methylated a-SiO$_{2}$ (SiOCH model) with 2.8 Si-CH$_{3}$ and 1.4 OH per nm², 1,3-dimethylimidazol-2-ylidene adsorbed, surface cell area 1.45 nm² | rev-vdW-DF2//r²SCAN+rVV10 (remark: not checked against measurements; one patch of a glass that a learned potential made; the slab may have a lower form) | energy change on adsorption of the intact molecule (negative if bound): -1.23 eV
pristine W(110), bis(diethylamino)silane adsorbed, surface cell area 1.13 nm² | rev-vdW-DF2//r²SCAN+rVV10 (remark: this method missed its lab check on desorption; crowded by its periodic images) | energy change on adsorption of the intact molecule (negative if bound): -3.50 eV